Computed values

1. Cs<sub>2</sub>NaInBr<sub>4</sub> (P2/m, monoclinic): TPSSh theoretical energy gap 3.6 eV
2. CdZn<sub>3</sub>Se<sub>3</sub>Te (Cm, monoclinic): PET-OMAD-S (machine-learned potential) E<sub>f</sub> -0.5 eV/atom
3. Hg<sub>3</sub>Se<sub>2</sub>Te (P3m1, trigonal): PBEsol+U+D4 isotropic shear modulus μ (Hill approximation) 13.18 GPa, E<sub>Hill</sub> 36.40 GPa, elastic stiffness constant C<sub>11</sub> 73.57 GPa, elastic stiffness constant C<sub>12</sub> 41.77 GPa, elastic stiffness constant C<sub>13</sub> 37.15 GPa, elastic stiffness constant C<sub>33</sub> 79.59 GPa
4. La<sub>6</sub>Al<sub>2</sub>O (Fm-3m, cubic): r2SCAN (remark: without LO-TO splitting) highest Γ-point phonon frequency 274 cm^-1
5. VNbRh<sub>6</sub> (P4/mmm, tetragonal): HSE06 theoretical energy gap 0.0 eV
6. Mg3ZnO4 (Pm-3m), at 5 GPa: SCAN+rVV10 mean atomic volume 9 Å³ per atom
7. Ag<sub>3</sub>SbS<sub>2</sub>Te<sub>2</sub> (C2, monoclinic): HISS mean atomic volume 28 Å³ per atom
8. TiNbMo<sub>6</sub> (P4/mmm, tetragonal): SCAN mean atomic volume 16 Å³ per atom
9. Pb5SSeTe3 (No. 160): r2SCAN (remark: without LO-TO splitting) highest Γ-point phonon frequency 189 cm^-1
10. TiO<sub>2</sub> (titanium(IV) oxide) (C2/m, monoclinic): r2SCAN average high-frequency dielectric constant 5.615, isotropically averaged refractive index n(λ → ∞) 2.370 [observed: TiO2 (phase not stated): refractive index 2.555 (single crystal, at 690.7 nm, 298 K); TiO2 (rutile, P42/mnm): electronic permittivity 7.37 (weighted mean over directions)]
11. LaIr2B2N (I4/mmm): LAK theoretical energy gap 0.0 eV
12. EuNi3 (R-3m): AM05+U+SOC net magnetization 1.7 μB per atom